Computed values

crystal	case	functional	remark	result
Al(CH₃)₃Cl on Al-terminated RuAl(100)	-	rev-vdW-DF2	an adsorbate has partly split	shortest bond from adsorbate Al to surface Al 2.59 Å; shortest bond from adsorbate Al to surface Ru 2.67 Å; shortest bond from adsorbate C to surface Al 2.17 Å; shortest bond from adsorbate Cl to surface Al 2.28 Å; longest Al-C bond length within the adsorbate 2.26 Å; Al-Cl bond length within the adsorbate 2.80 Å
Al(CH3)I adsorbed on Al/Sc-terminated Al3Sc(111)	-	rev-vdW-DF2	-	shortest bond from adsorbate Al to surface Al 2.67 Å; shortest bond from adsorbate Al to surface Sc 3.02 Å; shortest bond from adsorbate I to surface Sc 2.97 Å; Al-C bond length within the adsorbate 1.97 Å; C-H bond length within the adsorbate 1.10 Å; Al-I bond length within the adsorbate 2.71 Å
Al(CH3CH(CH2)CH3)(hfac) adsorbed on Al-terminated θ-CuAl2(001)	hfac: hexafluoroacetylacetonate	rev-vdW-DF2	-	shortest bond from adsorbate Al to surface Al 2.67 Å; shortest bond from adsorbate O to surface Al 1.90 Å; shortest bond from adsorbate C to surface Al 2.23 Å; Al-C bond length within the adsorbate 1.97 Å; longest C-C bond length within the adsorbate 1.54 Å; longest Al-O bond length within the adsorbate 1.89 Å